Computed values

At the HISS level, a defect pair of substitutional germanium on the silicon site and substitutional boron on the silicon site in quartz (silicon dioxide) (space group P3₂21, no. 154) (total magnetization (μB): 1 for q = 0, 0 for q = -1) (remark: such values missed their lab check) shows a vertical luminescence energy for conduction-band electron capture, initial defect charge 0 of 3.86 eV, a vertical photoionization energy for electron emission from charge state -1 of 7.91 eV, a photon energy of vertical emission on hole capture at charge -1, if radiative of 1.06 eV and a vertical absorption energy for exciting a valence band electron to the defect at charge 0 of 5.11 eV.
According to DFT-r2SCAN, substitutional nickel on the yttrium site in cubic yttria (space group Ia3̄, no. 206) (6-fold O-coordinated Y site, mean distance 2.28 Å, total magnetic moment 0 μB for q = +1 and 1 μB for q = 0) (remark: a lower electronic state was found; such energies were too low in their lab check) has a vertical luminescence energy for conduction-band electron capture, initial defect charge +1 of 2.52 eV.
At the HISS level, a defect pair of antisite silicon on the carbon sublattice and substitutional magnesium on the silicon site in 4H-silicon carbide (on the quasi-cubic site of C and the quasi-cubic site of Si, net spin 1 μB at charge +3 and 2 μB at charge +2) (remark: it has rearranged away from the named sites; one charge is never the lowest (negative U); such values missed their lab check) shows a vertical luminescence energy for conduction-band electron capture, initial defect charge +3 of 1.40 eV, a vertical photoionization energy for electron emission from charge state +2 of 2.74 eV, a photon energy of vertical emission on hole capture at charge +2, if radiative of 0.94 eV and a vertical absorption energy for exciting a valence band electron to the defect at charge +3 of 2.29 eV.
At the DFT-r2SCAN level, substitutional nitrogen on the oxygen site in HfSiO₄ (hafnium orthosilicate) (space group I4₁/amd, no. 141) (total spin moment of 1 μB in the +2 charge state and 0 μB in the +1 charge state, with a metastable structure in the +2 charge state) (remark: one charge is never the lowest (negative U); the same atoms are lower as another defect; the spin is unsure; such energies were too low in their lab check) shows a vertical luminescence energy for conduction-band electron capture, initial defect charge +2 of 4.49 eV and a vertical absorption energy for exciting a valence band electron to the defect at charge +2 of 1.51 eV.
At the DFT-r2SCAN level, Cd on Ga's site next to Cd on Ga's site in wurtzite GaN (space group P63mc) (net spin 2 μB at charge 0 and 1 μB at charge -1) (remark: such energies were too low in their lab check) shows a vertical luminescence energy for conduction-band electron capture, initial defect charge 0 of 1.94 eV, a vertical photoionization energy for electron emission from charge state -1 of 2.28 eV, a photon energy of vertical emission on hole capture at charge -1, if radiative of 0.08 eV and a vertical absorption energy for exciting a valence band electron to the defect at charge 0 of 0.42 eV.
According to DFT-HSE06, substitutional osmium on the indium site in c-indium(III) oxide (6-fold O-coordinated In site, mean distance 2.18 Å, total magnetic moment 3 μB for q = +2 and 2 μB for q = +1) (remark: the host also self-traps holes; such energies were too low in their lab check) has a photon energy of vertical emission on hole capture at charge +1, if radiative of 1.37 eV.
At the HISS level, a molybdenum interstitial in corundum (aluminum oxide) (total magnetization (μB): 3 for q = +3, 2 for q = +2) (remark: the same atoms are lower as another defect; such values missed their lab check) shows a vertical luminescence energy for conduction-band electron capture, initial defect charge +3 of 4.39 eV, a vertical photoionization energy for electron emission from charge state +2 of 7.30 eV, a photon energy of vertical emission on hole capture at charge +2, if radiative of 2.15 eV and a vertical absorption energy for exciting a valence band electron to the defect at charge +3 of 5.05 eV.
According to DD-r2SCAN, Ga on Si's site next to interstitial H in zinc-blende SiGe (space group F-43m) (an ordered alloy, net spin 1 μB at charge -1 and 0 μB at charge -2, in a metastable form at charge -1) (remark: one charge is never the lowest (negative U); the pair isn't bound at some charges; depends on the cell's size; such values missed their lab check) has a vertical luminescence energy for conduction-band electron capture, initial defect charge -1 of 0.53 eV, a vertical photoionization energy for electron emission from charge state -2 of 0.73 eV, a photon energy of vertical emission on hole capture at charge -2, if radiative of 0.37 eV and a vertical absorption energy for exciting a valence band electron to the defect at charge -1 of 0.57 eV.
At the HISS level, a vacancy of O next to interstitial H in monoclinic HfO2 (space group P21/c) (on the O site with 3 Hf neighbours at a mean 2.08 Å, net spin 1 μB at charge +2 and 0 μB at charge +1, in a metastable form at charge +1) (remark: one charge is never the lowest (negative U); the pair isn't bound at some charges; such values missed their lab check) shows a vertical luminescence energy for conduction-band electron capture, initial defect charge +2 of 0.88 eV and a vertical photoionization energy for electron emission from charge state +1 of 3.09 eV.
At the HISS level, substitutional carbon on the oxygen site in hexagonal lanthana (space group P3̄m1, no. 164) (total magnetization (μB): 1 for q = -1, 0 for q = -2) (remark: such values missed their lab check) shows a vertical luminescence energy for conduction-band electron capture, initial defect charge -1 of 0.76 eV and a vertical photoionization energy for electron emission from charge state -2 of 2.29 eV.
At the DD-r2SCAN level, a defect pair of an oxygen vacancy and substitutional scandium on the hafnium site in HfZrO₄ (HZO) (space group Pc, no. 7) (O position, neighbour shell 2 Hf + 1 Zr averaging 2.11 Å, spin moment 1 μB at q = -2, 0 μB at q = -3, metastable at q = -2) (remark: the pair isn't bound at some charges; the host also self-traps holes; such values missed their lab check) shows a photon energy of vertical emission on hole capture at charge -3, if radiative of 4.67 eV.